{"compound": "WO₃", "space_group": "P4̄2₁m", "system": "Ho-on-W substitution (Ho_W)", "method": "r²SCAN with HSE06 band edges", "remark": "The perfect crystal gains by a distortion that a defect or a carrier set off in another calculation, so it is probably unstable at 0 K, and these numbers are for the undistorted form", "number of unpaired spins in the +1 charge state (4f electrons not counted)": 0.00, "number of unpaired spins in the 0 charge state (4f electrons not counted)": 1, "number of unpaired spins in the -1 charge state (4f electrons not counted)": 0.00, "number of unpaired spins in the -3 charge state (4f electrons not counted)": 0.00}